{"formula": "Ga3NbZr4", "sg": "I4/mcm", "case": "Zr-site Ta, 12.5% Ta", "xc": "DFT-HSE06", "density of states within about 0.4 eV of the Fermi level [states/eV per atom]": 0.679}
{"formula": "Ge3Si6C", "sg": "Imm2", "case": "neutral Ge vacancy defect (site 3 of 3), 50-atom cell", "xc": "DFT-PBEsol", "remark": "doubtful: the average over energy may be far from the value at the Fermi level itself, and can even change the other way", "density of states within about 0.4 eV of the Fermi level [states/eV per atom]": 0.094}
{"formula": "Ga4Ag3PdBa2", "sg": "P-4m2", "xc": "MS0", "density of states within about 0.4 eV of the Fermi level [states/eV per atom]": 0.544}
{"formula": "AlYSi", "sg": "I41md", "case": "neutral Si antisite on the Al site, 30-atom cell", "xc": "r2SCAN+D3(BJ)", "density of states within about 0.4 eV of the Fermi level [states/eV per atom]": 0.290}